GdCuO2 [P63/mmc] by r2SCAN meta-GGA → largest spin moment within a sphere 6.86 μB, best other order less best altermagnet -4.2 meV per magnetic atom
KV(SO4)2 [C2/m] by r2SCAN+U → largest spin moment within a sphere 1.57 μB